Computed values

PBEsol gives Ir3TeSe5 in Cm, monoclinic a D(E) averaged from about 0.4 eV below to about 0.4 eV above EF of 0.220 states/eV per atom and an enthalpy of mixing ΔH_mix from the C2/m end members IrTe2 and IrSe2 of 2.977 meV atom⁻¹. PBEsol predicts that the (001) facet of ordered CoGe0.5Si0.5 in P21, monoclinic (9.0 Å film) has a vacuum work function of 4.59 eV. PBEsol gives the (11-20) facet of CsCd4P3 in R-3m, rhombohedral (8.7 Å film) an ionization potential (IP) of 4.07 eV. PBEsol gives ordered Hg0.5Mg0.5Se in P3m1, trigonal an atomic volume of 27.6 A^3/atom. r²SCAN+D3(BJ)+SOC predicts that the (110) facet of B2 ruthenium aluminide (6.4 Å film) (remark: doubtful: it includes the strain energy of another functional's geometry) has a surface energy of 2.82 J/m^2. LDA predicts that the (11-20) facet of CdHg2S3 in P3m1, trigonal (6.2 Å film) has an ionization potential (IP) of 5.74 eV. PBE predicts that the (010) facet of FeCoB2 in P21/m, monoclinic (4.5 Å film) has an average nearest-neighbour interatomic distance of 1.940 Å, a slab thickness d between the centres of the outermost atoms of 2.969 Å and a closest atom–atom distance of 1.787 Å. PET-OMAD-S (machine-learned potential) predicts that the (11-20) facet of w-boron nitride (6.4 Å film) has a surface energy of 2.51 J/m^2. PET-OMat-S (machine-learned potential) predicts that the (101) facet of tetragonal BaNi2As2 (11.6 Å film) has a surface energy of 0.51 J/m^2. PBEsol predicts that the (110) facet of rock-salt lanthanum monoselenide (6.4 Å film) has a surface energy of 0.98 J/m^2. PBE+D3(BJ) predicts that a freestanding sheet of ordered In0.5Ga0.5S in R3m, rhombohedral (1 layer) (remark: doubtful) has an electron affinity of 4.20 eV. r²SCAN+D3(BJ) predicts that antimony selenide in Pnma, orthorhombic (remark: doubtful: the k-points may have missed a band edge, or a crossing of bands) has a calculated energy band gap of 1.02 eV. Experimentally, it has a band gap of 1.2 eV (orthorhombic, 0 K, approximate).